Calculated properties

manganese lithium cobalt silicide Mn4LiCo7Si4 (space group Fd-3m), far pair by HSEsol (remark: doubtful: it includes the strain energy of another functional's geometry) → energy of the pair relative to the two isolated defects -0.093 eV
MgLaZn (space group P31m), Ga substituting for Zn (next to 6 La and 3 Mg), 1 in 9 by r²SCAN → unit cell dimension a 7.480 Å, c-axis length 4.698 Å, average bond length at the dopant site (9 nearest neighbors) 3.131 Å, lattice volume change on a per-atom basis 0.189 %
TaVPt14 intermetallic (space group P4/mmm), neutral antisite vanadium on the platinum sublattice (site 5 of 5), 32-atom cell by r²SCAN+D3(BJ) (remark: doubtful) → net spin magnetic moment per cell 2.357 μB
4H-zinc sulphide, Te(S) (site 1 of 2), 1 in 16 by AM05 (remark: doubtful: it includes the strain energy of another functional's geometry) → substitution energy 1.23 eV
Sr4As2Te (space group Fd-3m) by r²SCAN+D4 → formation enthalpy -1.47 eV per atom
Ga3Al3P5Sb (space group Cm), Ge substituting for Al (site 1 of 3), 1 in 9 by r²SCAN → substitution energy 2.32 eV
Hf2PdAg3 (space group P4mm), Cu substituting for Pd, 1 in 4 by GGA-PBEsol → substitution energy 1.30 eV
Ta2Nb3CN4 (space group P-6m2), O substituting for N (next to 3 Nb and 3 Ta), 1 in 16 by GGA-PBEsol → substitution energy -1.46 eV